Calculated properties

[HSE06] an adatom of Sn on free-standing monolayer 1T-SnS2 (remark: such values missed their lab check): transition level above valence band (+2/+1) = 1.26 eV, transition level below conduction band (+2/+1) = 1.27 eV, transition level relative to the vacuum level (+2/+1) = -6.19 eV
[r2SCAN+rVV10] antipolar orthorhombic (Pbca) Hf0.5Zr0.5O2 with Gd on 6.25% of the cation sites, Ce on 3.12% of the cation sites and compensating vacancies on 1.56% of the O sites, stress-free, one quasi-random Zr15Hf14Gd2CeO63 cell: volume per cation site = 33.95 Å³
[r2SCAN-D4//ωB97X-D3(BJ)] the gas-phase dissociative electron attachment e⁻ + C2H5Cl → CH2ClCH2⁻ (as loosely held pieces) + H, parent molecule: chloroethane (remark: not checked against measurements): thermochemical threshold energy at 0 K = 1.38 eV
[r2SCAN ΔSCF on r2SCAN+rVV10 geometries] Cl-terminated Si(100)-(2×1) (one Cl per dimer atom), O atom (in C4H8O; bonded to C, and to Si of the surface) of reacted butanal (inserted into a surface Si-Si bond), adsorption density 0.85 nm⁻² (remark: other products may be lower): core-level O 1s binding energy (from the vacuum level of the adsorbate-free surface, calibrated to one measured line) = 537.15 eV
[B3LYP-D4/C-PCM with no outer waters] aqueous [Cu(C2H3N3)(OH)], linear, singlet, ligand bound by 1 ring N, protonated at ring N; ligand, in any protonation state: 1,2,4-triazole: N-H bond length of the most positive H = 1.021 Å, zero-point energy = 194.3 kJ/mol, coordination number of Cu = 2
[r2SCAN on r2SCAN+rVV10 geometries] Mo(110) surface with a 1/2 ML (2×1) oxygen overlayer in threefold sites, C atom (bonded to 2 H and 2 C; C-C 1.52 Å) of intact adsorbed BuSH, adsorption density 0.89 nm⁻² (remark: at best metastable, as a reacted form is lower; the hole is probably overscreened in this small cell): Bader charge of C (with the core hole, counting its charge) = -1.08 e, adsorbate's gain of Bader electrons with the core hole (which overstates the charge transfer) = 0.30
[CCSD(T)//ωB97X-D3(BJ)] the gas-phase dissociative ionization e⁻ + AsOF2 → AsF2 + O⁺ + 2 e⁻ (remark: not checked against measurements): thermochemical threshold energy at 0 K = 16.90 eV
[r2SCAN+rVV10] clean rutile-type GeO2(110), etch step HCl(g) → Cl (on 1 Ge) + H (on 1 O) (HCl splitting its H-Cl bond, starting over Ge and O), cell area 1.07 nm² (remark: sensitive to the slab's thickness): calculated gap of the thin slab with its surface states (before the step) = 2.26 eV, calculated gap of the thin slab with its surface states (with the products adsorbed) = 2.31 eV